With rev-vdW-DF2, we obtain for the decomposition of surface-bound AlHI₂ to surface-bound AlI₂ and hydrogen adatom on Mo(110) (remark: this method missed its lab check; a bond is so stretched that an adsorbate may be little more than its pieces; no saddle, as the path falls straight to the products; a reactant or product has no intact minimum; further bonds break past the saddle) an energy barrier of the proposed pathway from the adsorbed reactant of 0.10 eV.

With r2SCAN+rVV10//rev-vdW-DF2, we obtain for the SiFI₃* → SiFI₂* + I* step on the Si-terminated IrSi(011) slab (axes b < a < c) (remark: the same calculation in rev-vdW-DF2 missed its lab check; no saddle, as the path falls straight to the products; the top lies below the separated reactants or products) an energy barrier of the proposed pathway from the adsorbed reactant of -0.04 eV and an energy of the highest point on the proposed path relative to the gas-phase reactant of -0.94 eV.

With RPBE//rev-vdW-DF2, we obtain for AlH(CH₃)₂F(a) → Al(CH₃)₂F(a) + H(a) on Al-terminated RuAl(100) predosed to a coverage of 13.0 F atoms/nm² (supercell area of 1.07 nm²) (remark: the surface itself rearranges; the layer rearranges into a higher form than its reference, and a lower one may exist; no saddle, and the path may rise further; the top lies below the separated reactants or products) an energy barrier of the proposed pathway from the adsorbed reactant of 0.54 eV.

With RPBE//rev-vdW-DF2, we obtain for the reaction SiH2Cl* → SiHCl* + H* on Si-terminated hexagonal MoSi2(10-11) (remark: a pose with a barely broken bond is lower; no saddle, as the path falls straight to the products) an energy barrier of the proposed pathway from the adsorbed reactant of 0.00 eV.

With rev-vdW-DF2, we obtain for the reaction Ta((CH3)3CN)(N(CH3)2)2N* → Ta((CH3)3CN)(N(CH3)2)2* + N* on N-terminated ε-TaN(10-11) (remark: this method missed its lab check; no saddle was found on the path) an energy barrier of the proposed pathway from the adsorbed reactant of 0.57 eV.

Calculations on the reaction Ti(CH2)(CH3)Cp2* → Ti(CH3)Cp2* + CH2* on Al-terminated Al3Ti(110) with rev-vdW-DF2 (remark: this method missed its lab check; no saddle was found on the path) yield an energy barrier of the proposed pathway from the adsorbed reactant of 0.63 eV.

Calculations on the elementary step SiF₂CH₃* → SiFCH₃* + F* at the Co/Si-terminated (100) surface of CoSi with r2SCAN+rVV10//rev-vdW-DF2 (remark: the same calculation in rev-vdW-DF2 missed its lab check; no saddle was found on the path; the slab's lower magnetic state isn't used; the top lies below the separated reactants or products) yield an energy barrier of the proposed pathway from the adsorbed reactant of 0.34 eV.

Calculations on the formation of SiHOC(CH₃)(CHC(CH₃)(O))* and H* from SiH₂OC(CH₃)(CHC(CH₃)(O))* on the PtSi(011) surface terminated by Si atoms (axes chosen so that b < a < c) with RPBE//rev-vdW-DF2 (remark: an earlier saddle may be higher; no saddle was found on the path; the top lies below the separated reactants or products) yield an energy barrier of the proposed pathway from the adsorbed reactant of -0.10 eV.

Calculations on *Al(CH₃CH(CH₂)CH₃)2Cl → *Al(CH₃CH(CH₂)CH₃)2 + *Cl on Al₃Sc(111) (Al/Sc termination) with optB88-vdW//rev-vdW-DF2 (remark: the same calculation in rev-vdW-DF2 missed its lab check; no saddle, as the path falls straight to the products) yield an energy barrier of the proposed pathway from the adsorbed reactant of 0.21 eV and an energy of the highest point on the proposed path relative to the gas-phase reactant of -1.80 eV.

Calculations on the reaction Ir(C2H4)2(Cp)* → Ir(cyclo[CCHCHCHCH])(C2H4)2* + H* on Ir(111) with r2SCAN+rVV10//rev-vdW-DF2 (remark: the same calculation in rev-vdW-DF2 missed its lab check; the barrier may be too low, as DFT didn't follow the whole path; no saddle, as the path falls straight to the products) yield an energy barrier of the proposed pathway from the adsorbed reactant of 0.12 eV and an energy of the highest point on the proposed path relative to the gas-phase reactant of -1.27 eV.

Calculations on the decomposition of surface-bound CH₃CH(CH₃)C(CH₃)CH₃ to surface-bound CH₃C(CH₃)C(CH₃)CH₃ and hydrogen adatom on Ru(0001) with RPBE//rev-vdW-DF2 (remark: no saddle, as the path falls straight to the products) yield an energy barrier of the proposed pathway from the adsorbed reactant of 0.23 eV.

Calculations on the elementary step Co(CH₂CHCH₂)(CO)₂* → Co(CO)₂* + CH₂CHCH₂* on CoAl(110) with mixed Al/Co termination with RPBE//rev-vdW-DF2 (remark: no saddle was found on the path) yield an energy barrier of the proposed pathway from the adsorbed reactant of 0.96 eV.

Calculations on the elementary step AlI₃* → AlI₂* + I* at the Al/Rh-terminated (110) surface of RhAl with RPBE//rev-vdW-DF2 (remark: it probably has a faster way to split; no saddle, as the path falls straight to the products; the top lies below the separated reactants or products) yield an energy barrier of the proposed pathway from the adsorbed reactant of -0.25 eV and an energy of the highest point on the proposed path relative to the gas-phase reactant of -1.84 eV.

Calculations on the reaction SiBrI* → SiBr* + I* on Si-terminated C54-TiSi2(111) with r2SCAN+rVV10//rev-vdW-DF2 (remark: the same calculation in rev-vdW-DF2 missed its lab check; no saddle, as the path falls straight to the products) yield an energy barrier of the proposed pathway from the adsorbed reactant of 0.45 eV.

Calculations on the reaction Al(CH3CH(CH2)CH3)(Cp)* → Al(CH3CH(CH2)CH3)* + (Cp)* on Al-terminated γ-TiAl(110) with optB88-vdW//rev-vdW-DF2 (remark: the same calculation in rev-vdW-DF2 missed its lab check; no saddle, as the path falls straight to the products) yield an energy barrier of the proposed pathway from the adsorbed reactant of 0.10 eV.

With r2SCAN+rVV10//rev-vdW-DF2, we obtain for the reaction Ni(iPr-amd)2* → Ni(iPr-amd)* + iPr-amd* on Al/Ni-terminated NiAl(110) precovered with 0.6 iPr-amd per nm² (1.64 nm² cell, iPr-amd: N,N'-diisopropylacetamidinate) (remark: the same calculation in rev-vdW-DF2 missed its lab check on clean surfaces' barriers; the barrier may be far too high, as the top wasn't joined to the reactant; no saddle, as the path falls straight to the products; the top lies below the separated reactants or products) an energy barrier of the proposed pathway from the adsorbed reactant of -0.06 eV.

With r2SCAN+rVV10//rev-vdW-DF2, we obtain for the reaction Co(EtCp)* → Co* + (EtCp)* on Si-terminated CoSi2(111) (remark: the same calculation in rev-vdW-DF2 missed its lab check; no saddle was found on the path) an energy barrier of the proposed pathway from the adsorbed reactant of 1.51 eV.

Calculations on dissociation of adsorbed NiF₂ into adsorbed NiF and an adsorbed F atom on Ni-terminated δ-Ni₂Si(100) (axes b < a < c) with r2SCAN+rVV10//rev-vdW-DF2 (remark: the same calculation in rev-vdW-DF2 missed its lab check; a pose with a barely broken bond is lower; may include the slab's own magnetism; no saddle, as the path falls straight to the products; the top lies below the separated reactants or products) yield an energy barrier of the proposed pathway from the adsorbed reactant of -0.17 eV.

With RPBE//rev-vdW-DF2, we obtain for the elementary step SiFI₃* → SiFI₂* + I* on the Si-terminated (011) surface of MnP-type RhSi (axes b < a < c) (remark: no saddle, as the path falls straight to the products; the reactant is unbound in this method, so this means little) an energy barrier of the proposed pathway from the adsorbed reactant of 0.03 eV.

With rev-vdW-DF2, we obtain for loss of one H atom from adsorbed SiH₂I₂ to the surface, forming SiHI₂* and H*, on Si-terminated TaSi₂(101̄2) (remark: this method missed its lab check; it probably has a faster way to split; no saddle was found on the path) an energy barrier of the proposed pathway from the adsorbed reactant of 0.02 eV and an energy of the highest point on the proposed path relative to the gas-phase reactant of -1.14 eV.

Calculations on SiCl₂OH* → SiCl₂* + OH* on Si-terminated tetragonal WSi₂(112) with rev-vdW-DF2 (remark: this method missed its lab check; no saddle, as the path falls straight to the products; the top lies below the separated reactants or products) yield an energy barrier of the proposed pathway from the adsorbed reactant of -0.01 eV.

Calculations on the reaction Mo((CH3)3CNH)(NH)* → Mo(NH)* + (CH3)3CNH* on Mo/N-terminated β-Mo2N(001) with optB88-vdW//rev-vdW-DF2 (remark: the same calculation in rev-vdW-DF2 missed its lab check; no saddle was found on the path) yield an energy barrier of the proposed pathway from the adsorbed reactant of 1.16 eV.

Calculations on the migration of the cyclo[CCHCHCHCH] ligand from Rh(cyclo[CCHCHCHCH])(cod)* onto the Rh(211) surface, leaving Rh(cod)* (cod: 1,5-cyclooctadiene) with RPBE//rev-vdW-DF2 (remark: no saddle, and the path may rise further) yield an energy barrier of the proposed pathway from the adsorbed reactant of 0.51 eV.

Calculations on the elementary step SiHI₂* → SiI₂* + H* at the Ni/Si-terminated (111) surface of NiSi with RPBE//rev-vdW-DF2 (remark: the surface itself rearranges; no saddle, as the path falls straight to the products) yield an energy barrier of the proposed pathway from the adsorbed reactant of 0.26 eV.

Calculations on Al(CH₃)Cl₂* dissociation into AlCl₂* and CH₃* on W(110) with r2SCAN+rVV10//rev-vdW-DF2 (remark: the same calculation in rev-vdW-DF2 missed its lab check; no saddle, as the path falls straight to the products) yield an energy barrier of the proposed pathway from the adsorbed reactant of 0.26 eV and an energy of the highest point on the proposed path relative to the gas-phase reactant of -2.41 eV.